DFT results

ferroelectric orthorhombic (Pca2_1) Hf0.5Zr0.5O2(111) sandwiched between short-circuited Ir(111) electrodes, 6 cation planes thick, ordered alloy, fcc Ir strained to fit the film, abrupt single-domain model, polarization counted from cubic fluorite, with 1/2 O removed and 1/2 F added for each outermost cation at its top interface, polarized away from the top interface | RPBE on r2SCAN+rVV10 geometries (remark: not checked against measurements; includes any change in the interface's reconstruction) | energy change from the stoichiometric interface (relative to O2 and F2 at 0 K, uncorrected): -0.47 eV per O replaced
hydroxylated monoclinic ZrO2(-111), with 4.5 bridging OH per nm², reaction O-Zr(OMe)3* + H2O → O-Zr(OH)(OMe)2* + MeOH (co-reactant's ligand exchange; following O-H* + Zr(OMe)4 → O-Zr(OMe)3* + MeOH; the grafted Zr is bonded to two O of the surface), 1.33 nm² cell | r2SCAN+rVV10 | energy of the slab's highest occupied state with respect to vacuum after reaction and desorption of any gaseous byproduct: -6.12 eV | E_LUMO − E_vac of the slab after reaction, with any gaseous byproduct removed: -1.68 eV | change in outward dipole moment per cell from the pre-reaction to the post-reaction surface (any gaseous product removed): -0.01 e Å
elementary step CH3CH* → CH2CH* + H* at the Si/Ti-terminated (0001) surface of Ti5Si3 | optB88-vdW//rev-vdW-DF2 (remark: not checked against measurements; the program warned about an electronic state) | reaction energy E_rxn, non-interacting separate adsorbates: -0.98 eV
wurtzite GaN, Sc(Ga)-N(i) pair, charge +1, spin 1, about Cs symmetry, nucleus: N with 4 Ga at 1.90 to 1.96 Å, 2.82 Å from the atom with the most spin, mean of 2 alike | HSE06 | smallest-magnitude principal value of the ¹⁴N hyperfine tensor: 2.63 MHz | ¹⁴N HFC principal value Aii (second largest in magnitude): 2.66 MHz | largest-magnitude principal component of the nitrogen-14 hyperfine interaction: 5.29 MHz | core-polarization contribution to the ¹⁴N isotropic hyperfine coupling constant: -0.72 MHz
In2O3 in the amorphous phase, O atom (bonded to 3 In; 3.31 Å from the defect) at an O vacancy (charge +2; the missing O was bonded to 3 In; nearest metals In at 2.3 Å, In at 2.4 Å, In at 3.3 Å, In at 3.4 Å and In at 4.0 Å) | r²SCAN (remark: such values missed their lab check; a learned potential made the glass; includes a lasting rearrangement of the glass) | ¹⁷O quadrupolar coupling constant C_Q: 4.04 MHz | asymmetry parameter of the nuclear quadrupole interaction: 0.59
MgF2 in P42/mnm, rutile-type structure, in tension along [001], other stresses relaxed | r²SCAN (remark: on a k-mesh that may miss the band edges) | calculated band-gap energy at 0% tensile elongation: 8.10 eV | calculated band-gap energy at 1% tensile elongation: 8.05 eV | calculated band-gap energy at 2.5% tensile elongation: 7.98 eV | calculated band-gap energy at 5% tensile elongation: 7.85 eV | calculated band-gap energy at 7.5% tensile elongation: 7.72 eV | calculated band-gap energy at 10% tensile elongation: 7.60 eV
hydroxylated monoclinic HfO2 (-111) facet with 2.3 terminal OH and 2.3 μ-OH groups per nm², C atom (bonded to 3 H and O; C-O 1.39 Å) of intact adsorbed Ti(OMe)4, areal coverage of 0.76 per square nanometer | HSE06 ΔSCF on r2SCAN+rVV10 geometries (remark: its lab check passed, but had no case like this; a bond of the surface opens) | C 1s binding energy (referenced to the vacuum level of the adsorbate-free surface, calibrated to one measured line): 292.71 eV
a CuInP2S6-type monolayer of CuGaP2Se6, in a form with no polar shift, on its own relaxed lattice | r²SCAN (remark: not checked against measurements) | energy measured from the polar state: 123.19 meV per 10-atom cell